{"formula": "YRh₂", "sg": "Fd3̄m", "case": "neutral Y-on-Rh antisite, 24-atom host supercell", "xc": "DFT (PBEsol)", "avg. 1NN radial relaxation around the defect (+ outward, − inward) [Å]": 0.032, "maximum host-atom displacement [Å]": 0.127}